DFT results

Cleavage through a sheet of Ca on Cu sites in the (111) plane of copper in Fm-3m, #225 (Ca coverage 4.52 atoms nm⁻² or 1 per 4 primitive 1×1 cells, no net cell charge, cleavage through a 2.06 Å interlayer gap) was studied in RPBE on rescaled r²SCAN geometries (remark: not checked against measurements), where its relaxed work of separation W_sep (both surfaces combined) equals 0.742 J m⁻².